- H-covered Si(001)-2×1 with unrebonded SB steps, reaction Si2H6(g) + H* → SiH3* + SiH4(g) (exchange with a surface group; the molecule's Si atom gives one of its own H atoms to the leaving group, and takes the surface's) at a surface Si atom at a step's edge, 4.73 nm² cell: r2SCAN+rVV10 zero-point correction to the activation barrier (from the adsorbed state) -0.03 eV, zero-point correction to the transition-state energy (relative to the separated reactants) -0.01 eV, zero-point correction to the adsorption energy before reaction 0.02 eV, zero-point correction to the reaction energy (from the separated reactants to the separated products) 0.00 eV